Ni substituting for Al at the Σ5 (310)[001] symmetric tilt grain boundary in CsCl-type RuAl, 3.55 solute atoms per nm²
functional: DFT (r2SCAN)
smallest distance between an nickel atom and any aluminum atom: 2.34 Å
smallest distance between an nickel atom and any ruthenium atom: 2.52 Å
nearest-neighbor Ni-Ni distance (shortest): 2.98 Å
Bader charge of the Ni solute: -0.42 e
change in grain boundary normal expansion with respect to the clean boundary: -0.10 Å

cubic nickel monoaluminide (NiAl) in Pm-3m, no. 221, in biaxial tension in (110), equal strains in the plane, free along its normal
functional: DFT (r2SCAN)
shortest Ni–Al bond length at peak stress among bonds present in the unstrained crystal: 2.44 Å
longest Ni-Al distance at maximum stress among pairs that are neighbours in the undeformed lattice: 2.77 Å